CuHg2GaSe3S (Cm, #8) by r²SCAN => mean Se–neighbor distance (4 nearest neighbors) 2.553 angstrom
AgZnInSeS2 (P1, #1) by r²SCAN => mean Se–neighbor distance (4 nearest neighbors) 2.588 angstrom
Ag2In2SeSTe2 (P1, #1) by HSE => mean Se–neighbor distance (4 nearest neighbors) 2.656 angstrom
Zn5SeS3Te (Cm) by GGA-PBEsol => mean Se–neighbor distance (4 nearest neighbors) 2.437 angstrom, mean S–neighbor distance (4 nearest neighbors) 2.342 angstrom